Computed values

SrSn4 [Cmcm, No. 63] / r2SCAN / states at the Fermi level per eV per atom of its element (Sr 4d) 0.32 / states at the Fermi level per eV per atom of its element (Sn 5s) 0.074 / states at the Fermi level per eV per atom of its element (Sn 5p) 0.40